Calculations on a Si substitutional on Ga (site 3 of 3) in Y<sub>4</sub>ZnGa<sub>3</sub> (#25) (substituted fraction x = 1/12) with r2SCAN+SOC yield an electronic density of states near the Fermi level (within about 0.4 eV) of 0.796 states/eV per atom.

Calculations on a neutral O-site vacancy (4-fold site) in Ca<sub>2</sub>IrO<sub>4</sub> (#65) (28-atom simulation cell) with PBEsol yield an electronic density of states near the Fermi level (within about 0.4 eV) of 0.450 states/eV per atom.

With HSE06, we obtain for a N substitutional on O (next to 2 Ta) in NaBa<sub>3</sub>Ta<sub>2</sub>O<sub>9</sub> (#164) (substituted fraction x = 1/18) an electronic density of states near the Fermi level (within about 0.4 eV) of 0.128 states/eV per atom.

Calculations on Zr substituting for La (next to 4 Al and 4 Mg) in MgLa3Al2 (P-3m1) (1 in 18) with r2SCAN yield an electronic density of states near the Fermi level (within about 0.4 eV) of 0.656 states/eV per atom.